r2SCAN run on ferroelectric LiTaO3 in R3c, (10-10) surface finished: cation-site CO adsorption energy = -0.52 eV
r2SCANh run on Cu2CdO4 in I4_1/a, no. 88 finished: theoretical VBM–CBM gap = 1.43 eV
r2SCAN run on (310) Fe8Ni surface in I4/mmm, no. 139 finished: WF = 4.03 eV
r2SCANh run on MgZn7Te8O32 in C2, no. 5 finished: theoretical fundamental gap including spin–orbit effects = 2.71 eV, theoretical density = 6.32 g cm⁻³, formation energy with respect to competing phases = 4 meV per atom
r2SCAN run on (11-1) Ti8O9 surface in C2/m, no. 12 finished: WF = 3.21 eV
r2SCAN run on Mn2Pd6Cu in Immm, no. 71 finished: maximum on-site magnetic moment = 4.13 μB, magnetisation μ0M = 0.00 T, unsigned degree of spin polarisation at EF = 0.00 %, energy of the lowest non-ferromagnetic order relative to the ferromagnetic state = -79 meV per magnetic atom
r2SCAN run on MoPt3Si4 in Pnma, dilute Zr solute finished: solution energy of Zr = -1.00 eV, enthalpy of dissolution per Zr atom at saturation = 1.33 eV, ΔV_rel(Zr) = 7.5 Å³
r2SCAN+rVV10 run on Mg3N2 in Pmma finished: shear modulus of elasticity = 69 GPa, Young's modulus of elasticity = 173 GPa